Calculated properties

| crystal | space group | system | method | remark | result |
|---|---|---|---|---|---|
| cubic Ga | #220 | [111] axis strained uniaxially by -0.8% | r2SCAN | - | density of states within about 0.2 eV of the Fermi energy 0.370 states/eV per atom; energy relative to the unstrained structure -0.300 meV per atom; uniaxial stress (+ tensile, − compressive) -0.133 GPa |
| orthorhombic Sr2Hf2SiCl5 | #71 | - | PBEsol | doubtful | density of states within about 0.2 eV of the Fermi energy 0.234 states/eV per atom |
| tetragonal LiMgF2 | #123 | under 10 GPa pressure | r²SCAN+D3(BJ) | - | density of states within about 0.2 eV of the Fermi energy 0.232 states/eV per atom; ⟨v_F⟩ 4.094 10⁵ m/s |
| orthorhombic AuPb2Si2 | #41 | - | RPBE | doubtful | density of states within about 0.2 eV of the Fermi energy 0.422 states/eV per atom |
| monoclinic AuPdCo2Ge4 | #6 | - | PBEsol | - | density of states within about 0.2 eV of the Fermi energy 0.443 states/eV per atom |
| trigonal ScNbS2Se2 | #156 | - | LDA | - | density of states within about 0.2 eV of the Fermi energy 0.933 states/eV per atom |
| TiSe2 | - | isolated sheet | PBE+SOC | - | density of states within about 0.2 eV of the Fermi energy 0.305 states/eV per atom |
| trigonal CuGe2SnO5 | #156 | +1% (0001) biaxial strain | LDA | - | density of states within about 0.2 eV of the Fermi energy 0.262 states/eV per atom; spin polarization P close to the Fermi level -48.26 %; largest local spin magnetic moment μ_spin 0.163 μB |